Compound; Space group; System; Theory; Cell volume per atom [Å^3/atom]
InAl₅As₃Bi₃; P3m1, trigonal; -; MS1; 28.5
Ta4Pd; I4/m; -; PBEsol; 17.1
FeCo3Pd; P-1; +1.5% uniaxial strain along [010]; EAM (force field); 12.1
Ta₂Cd; I4/mmm, tetragonal; -; r2SCAN; 18.9
Sc₂MnCuSi₄; Amm2, orthorhombic; +2.4% (001) biaxial strain; CHGNet 0.3.0 (machine-learned potential); 15.1
Ti₆MoFe; I4/mmm, tetragonal; uniaxially strained by +1.5% along [001]; PBEsol; 15.4
YCo2Ge2; I4/mmm; -; PET-OMat-S (machine-learned potential); 15.9
Fe₅Co₂Ni₅; C2/m, monoclinic; -; PET-OMat-S (machine-learned potential); 11.2